Calculated properties

When gaseous Hf(OMe)3(NCMe) (name: (acetonitrile)trimethoxohafnium) is calculated with ωB97M-V//ωB97X-D3(BJ) (remark: not checked against measurements), the adiabatic electron affinity is 1.47 eV.

We ran DD-PBE0 on HSE06 geometries on Co incorporated on the Si sublattice (Co_Si) in zincblende carborundum (3C polytype, charge -2, spin 3/2, about Td symmetry, nucleus: Co with 4 C at 2.02 Å, part of the defect and with the most spin) and found that its net spin on the atom (in its Voronoi cell) is 2.292 electrons.

We ran PW6B95-D3(BJ)//ωB97X-D3(BJ) on the gas-phase oxidative addition of CH4 to RuCl2(CO)2 to form RuH(CH3)Cl2(CO)2 (remark: the same calculation in ωB97M-V missed its lab check on transition metals' reaction enthalpies; a species has a lower, rearranged form) and found that its reaction enthalpy at 298 K is 90.2 kJ/mol.

We ran harmonic transition-state theory on r2SCAN+rVV10//rev-vdW-DF2 on the reaction Ir(C2H4)(Cp)* → Ir(C2H4)* + (Cp)* on Ir(111) (remark: the same calculation in rev-vdW-DF2 missed its lab check on barriers) and found that its log10 of the backward rate constant in s⁻¹ (300 °C, per site at unit coverages) is 5.8.

When a defect pair of Zn incorporated on the Ga sublattice and Be at an interstitial site (Zn_Ga–Be_i) in alpha-gallium mononitride (charge +1, Cs symmetry, local vibrational mode: the 5th highest of 7, in a phonon gap) is calculated with r2SCAN (remark: its lab check passed, but had no case like this), the isotope shift of the harmonic wavenumber (¹⁵N in place of ¹⁴N at an N 1.75 Å from the defect's Be) is -3.0 cm-1.

When B on O's site in cubic La2O3 (Ia-3) is calculated with G0W0@r2SCAN + r2SCAN relaxation energies (remark: r2SCAN misplaces the host's 4f levels; an unsure finite-size correction; the host's gap may be too narrow; not converged with the cell's size; not checked against measurements), the transition level above valence band (+5/+4) is 2.70 eV.

We ran PBEsol ΔSCF on r2SCAN+rVV10 geometries on a C atom (bonded to 3 H and C; one of 12 alike) of intact adsorbed Hf(OtBu)4 on bare Mo(110) (coverage 0.65 per nm²) (remark: its lab check passed, but had no case like this) and found that its core-level C 1s binding energy (from the Fermi level, calibrated to one measured line) is 284.80 eV.

We ran rev-vdW-DF2 on monolayer InS isostructural with GaSe, on a monolayer of polar In2S3 isostructural with α-In2Se3 (1×1 on 1×1 supercell, polar layer strained to match, its dipole pointing toward the GaSe-type InS on its fourfold side) (remark: not checked against measurements) and found that its interlayer spacing between the facing atomic planes is 2.900 Å and its electrostatic potential step (vacuum above minus below) is 1.421 V.

When the oxygen vacancy with added hydrogen near the interface between HfO2 and (001) silicon (d = 2.7 Å from interface 1 (upper Si(001)/a-HfO2 interface) into amorphous HfO2) is calculated with HISS (remark: one site in one model; a nearby site is lower; a lower state of another sort isn't counted; a lower structure may be missing; the passivant doesn't stay bonded at the defect; includes a wider rearrangement of the stack; its depth differs with its charge; not checked against measurements), the binding energy (positive if bound) relative to a free H atom (Fermi level at the VBM of Si) is 3.08 eV.

We ran RPBE//r2SCAN+rVV10 on the etch step (*Ge)SiH(OH)2 + H2O(g) → *GeH + SiH(OH)3(g) (H2O breaking the last Si-Ge back bond) on hydrogen-terminated germanium (111) with one Ge-H bond per top-layer atom (supercell cross-section 1.25 nm²) (remark: r2SCAN+rVV10 missed its lab check on barriers) and found that its activation barrier (from the adsorbed state) is 1.10 eV, its transition-state energy (relative to the separated reactants) is 0.96 eV and its reverse barrier (from the adsorbed products) is 1.74 eV.

We ran HSE06 on Be at an interstitial site (Be_i) in c-boron monoarsenide (ground-state configuration along the migration path) (remark: not checked against measurements) and found that its relaxation volume (charge +2, Fermi level at the valence band top) is 6.8 Å³ and its relaxation volume (charge +2, Fermi level at the conduction band bottom) is 4.6 Å³.

We ran HISS on an F-decorated O vacancy near the SiO2/Si(001) interface in model 3 (at a depth of 5.6 Å in amorphous SiO2 from interface 1) (remark: one site in one model; not checked against measurements) and found that its binding energy (positive if bound) relative to a free F atom (charge 0 before and after) is 4.74 eV, its binding energy (positive if bound) relative to a free F atom (Fermi level at mid-gap of Si) is 5.23 eV and its binding energy (positive if bound) relative to a free F atom (Fermi level at the CBM of Si) is 4.74 eV.

When a defect pair of Bi on a lattice site and Te on a lattice site (Bi_Si–Te_Si) in elemental silicon-I (most stable configuration of each charge state) is calculated with DD-r2SCAN (remark: the pair may not be bound), the lowest principal value of the elastic dipole (positive if it expands the crystal) (charge +3, Fermi level at the valence band top) is 16.7 eV, the middle principal value of the elastic dipole (positive if it expands the crystal) (charge +3, Fermi level at the valence band top) is 18.8 eV and the highest principal value of the elastic dipole (positive if it expands the crystal) (charge +3, Fermi level at the valence band top) is 18.8 eV.

When outward Cl diffusion at Rh(110) (Cl at 1.6 atoms/nm², initial state the most stable site 2.15–4.3 Å beneath the surface, final state the most stable surface site) is calculated with RPBE + harmonic transition-state theory on rescaled rev-vdW-DF2 geometries and vibrations (remark: not checked against measurements; metastable, as a structure with a displaced host atom lies over 1 eV lower; a lower route may have been missed), the log10 of the rate constant in s⁻¹ (200 °C) is 10.7, the log10 of the rate constant in s⁻¹ (300 °C) is 11.1 and the log10 of the rate constant in s⁻¹ (400 °C) is 11.4.

When the gas-phase insertion pathway from SiHCl3 + GeH2 to GeH2ClSiHCl2 is calculated with ωB97X-D3(BJ), the reaction entropy at 298 K and 1 bar is -139.5 J/(mol K) and the zero-point contribution to the reaction enthalpy is 13.3 kJ/mol.

We ran rev-vdW-DF2//r2SCAN+rVV10 on the ligand transfer O* + TaF5 → O-TaF4* + F*, which hands F to a top Si atom (originally bonded to 4 O) on amorphous SiO2 bearing 1.4 free OH groups per nm² (1.45 nm^2 surface supercell) (remark: not checked against measurements; a higher saddle may lie on the way; a lower path may exist; one patch of a glass that a learned potential made; other bonds change too; the barrier may be largely the molecule's release from another site; the site is in a strained three-membered ring; the surface is metastable, as it has a lower form) and found that its reverse barrier is 1.88 eV.

When MoI3* → MoI2* + I* on the Si-terminated (10-11) surface of hexagonal MoSi2 is calculated with RPBE//rev-vdW-DF2 (remark: this method puts whole depositions too far uphill; the surface itself rearranges), the reaction energy (each species adsorbed separately) is -0.53 eV.

We ran r2SCAN on interstitial hydrogen at the 30° Shockley partial with an cadmium core in CdTe (cadmium(II) telluride) (F-43m) (Burgers vector 1/6⟨112⟩, line along ⟨110⟩, glide plane (111), core structure: glide set, unreconstructed, one defect per 18.5 Å of line) (remark: not checked against measurements) and found that its transition level above the bulk valence band (+1/-1, in the bulk) is 1.01 eV.

When a Ga atom (neighbours O at 1.79, 1.85 and 1.87 Å; H at 1.64 Å; nearest metal Zn at 3.01 Å; 1.64 Å from the defect) at an O vacancy holding one H (charge 0; as H on metal; the missing O was bonded to 2 Ga and 1 Zn; nearest metals Ga at 1.7 Å, Ga at 1.9 Å, Zn at 2.3 Å, Zn at 3.0 Å and Zn at 3.3 Å) in amorphous Ga-Zn oxide (Ga:Zn = 1:1) is calculated with r2SCAN (remark: a learned potential made the glass; it may ionize in a larger cell; this form is never the stable one in HSE06), the net s spin on the atom (in its PAW sphere) is 0.033 electrons, the net p spin on the atom (in its PAW sphere) is 0.046 electrons and the net d spin on the atom (in its PAW sphere) is 0.005 electrons.

When H_i near the interfaces of the Hf0.5Zr0.5O2/SiO2/Si(001) stack (1.7 Å into amorphous SiO2 from interface 2, the first SiO2/Hf0.5Zr0.5O2 interface, bonded to 1 O at charge +1 and to 2 Hf at charge -1) is calculated with TASK (remark: one site in one model; one charge is only metastable; its depth differs with its charge; the same calculation in HSE06 missed its lab check), the transition level above valence band of Si (0/-1) is -2.38 eV.

When the RhCl(CO)2···PH3 precursor complex on the gas-phase oxidative-addition pathway to RhH(PH2)Cl(CO)2 (spin multiplicity 1) is calculated with ωB97X-D3(BJ), the P-H distance (bond that the reaction breaks) is 1.40 Å, the P-H Mayer bond order (bond that the reaction breaks) is 0.95, the Rh-P distance (bond that the reaction forms) is 2.29 Å, the Rh-P Mayer bond order (bond that the reaction forms) is 0.72, the Rh-H distance (bond that the reaction forms) is 3.15 Å and the Rh-H Mayer bond order (bond that the reaction forms) is 0.00.

When the recoil ejection of HfF2 from the surface of reconstruction of clean monoclinic HfO2(001) in which 2 F were then put in place of O at 2.8 per nm² (outward-normal kick to the whole HfF2 group incl. shared ligands, 4 Hf-O and 2 F-Hf bonds to the surface, Hf 1.21 Å below the highest atom, 1.06 nm² cell, 0 K, one trajectory, 21.6 eV recoil, departing fragment = kicked atoms plus ligands that stayed on them, minus any that broke away) is calculated with r2SCAN molecular dynamics, the kinetic energy of the departing fragment along the normal (at 13.4 fs) is 19.13 eV, the kinetic energy of the departing fragment along the normal (at 24.27 fs) is 16.24 eV, the kinetic energy of the departing fragment along the normal (at 38.31 fs) is 13.07 eV, the kinetic energy of the departing fragment along the normal (at 55.64 fs) is 9.97 eV, the kinetic energy of the departing fragment along the normal (at 73.23 fs) is 7.67 eV and the kinetic energy of the departing fragment along the normal (at 92.89 fs) is 6.56 eV.

When a (001) slab of ZrO2 in the monoclinic P21/c phase between shorted Ir(110) capacitor plates (8 cation planes, same lattice as the polar phase, twofold axis a lying along the polar phase's long axis, fcc Ir electrodes strained onto the film, abrupt monodomain) is calculated with TASK on r2SCAN+rVV10 geometries (remark: the same calculation in HSE06 missed its lab check), the electron barrier (mean of both interfaces) is 1.79 eV and the hole barrier (mean of both interfaces) is 3.17 eV.

We ran r2SCAN ΔSCF on HSE06 geometries on a Hf atom (bonded to 7 O at 2.04 to 2.67 Å; 3.4 Å from the defect's centre; 2.3 Å into the amorphous HfO2 from the SiO2/HfO2 interface nearest the channel's upper face) at an O vacancy (charge +2; 3.5 Å into the amorphous HfO2 from the SiO2/HfO2 interface nearest the channel's upper face) in a stack of HfO2 on SiO2/Si(110) (remark: atoms' shifts narrowly missed their lab check; one small model of the interface; includes a wider rearrangement of the stack; atoms move off their sites; the defect has rebonded away from its first site; a final state kept from drawing electrons into an empty level; the frozen core made Hf's shifts 21% too large in test molecules) and found that its core-level Hf 4f binding-energy shift (relative to the mean line inside the amorphous HfO2 without the defect) is 1.22 eV.

When one adsorbed Bi atom on the bare (10-10) surface of AlN is calculated with r2SCAN+rVV10, the distance to the nearest N atom (at the easiest hop's saddle) is 2.59 Å, the height above the clean surface's outermost atom (at the easiest hop's saddle) is 2.03 Å, the Bader charge (at the easiest hop's saddle) is -0.08 e and the magnitude of its Hirshfeld spin moment (at the easiest hop's saddle) is 0.44 μB.

When the [MgBr(H2O)5]⁺(aq) → [MgBr(H2O)4]⁺(aq) step (octahedral → TBP, both in the singlet state) (atom balance closed with H2O(liq)) is calculated with r2SCAN-D4/SMD//B3LYP-D4 with no outer waters (remark: not checked against measurements), the standard Gibbs energy change at 25 °C is 15.1 kJ/mol.

When the titanium silicate model compound Si(OH)3-OTi(OH)3 undergoing Si–O cleavage by OH⁻ in aqueous medium (microsolvated by 3 extra waters, 1 mol/L etchant, associative route) is calculated with r2SCAN-D4/SMD//B3LYP-D4 (remark: this method missed its lab check; includes the metal's uptake of water; the metal may hold too few waters; forms with a further bridge, which can be much lower, were left out), the Gibbs energy of the first transition state relative to the separated reactants (Si-O forms and H transfer, 25 °C) is -3.2 kJ/mol.

When a surface Ru atom (bonded to 9 Ru, and to Cl of the adsorbate; 1.2 Å below the adsorbate-free surface's top heavy atom; one of 2 alike) beside intact adsorbed AlMeCl2 on Ru(0001), with a quarter layer of O in hcp hollows (2×2) (coverage 0.99 per nm²) is calculated with RPBE ΔSCF on r2SCAN+rVV10 geometries (remark: its lab check passed, but had no case like this), the core-level Ru 3d5/2 binding energy (from the Fermi level, calibrated to one measured line) is 279.63 eV and the core-level Ru 3d5/2 binding-energy shift (relative to the substrate's own line) is -0.36 eV.

When F migration by the interstitial mechanism in Nb4N3 (I4/mmm) (at rest F takes a site of N and pushes that atom out, in the fastest direction, nearly isotropic) is calculated with PBEsol + harmonic transition-state theory on rescaled r2SCAN geometries and vibrations (remark: not checked against measurements; the lowest interstitial has a host atom off its site, which may take a high barrier to reach; most of the impurity would be trapped at vacancies, so a measured diffusivity would be lower), the log10 of the diffusivity in m²/s (100 °C) is -50.5, the log10 of the diffusivity in m²/s (400 °C) is -31.0, the log10 of the diffusivity in m²/s (800 °C) is -22.0, the activation energy of diffusion (Arrhenius slope at 400 °C) is 3.23 eV and the log10 of the diffusion prefactor D0 in m²/s (400 °C) is -6.8.

We ran TASK on r2SCAN geometries on Tl-substituted R3m InGaZnO4 (Ga-site fraction 6.25%, dopant density 7.7×10²⁰ cm⁻³) (gallium and zinc occupying different crystal layers, neutral dopant superlattice, r2SCAN cell parameters of the undoped host, SOC excluded) (remark: not checked against measurements) and found that its number of free carriers per dopant in the host's bands is 0.00.

When Mn incorporated on the Hf sublattice (Mn_Hf) in ordered Hf0.5Zr0.5O2 (P2_1) (ordered alloy) is calculated with DD-RSH-CAM, the distance from the Mn atom to its nearest neighbour, O (charge -1) is 1.92 Å, the displacement of the Mn atom from the lattice site (charge -1) is 0.23 Å, the distance from the Mn atom to its nearest neighbour, O (charge -2) is 2.09 Å, the displacement of the Mn atom from the lattice site (charge -2) is 0.11 Å, the distance from the Mn atom to its nearest neighbour, O (charge -3) is 2.13 Å and the displacement of the Mn atom from the lattice site (charge -3) is 0.14 Å.

When Mg/Ta co-doped rocksalt GaN with 8.33% Mg and 4.17% Ta on the cation sites (relaxed lattice parameters and positions (zero stress), one Ga42Mg4Ta2N48 SQS, no configurational averaging) is calculated with HSE06 on r2SCAN+rVV10 geometries (remark: the same calculation in r2SCAN+rVV10 missed its lab check), the energy relative to the wurtzite phase is 772.9 meV per formula unit.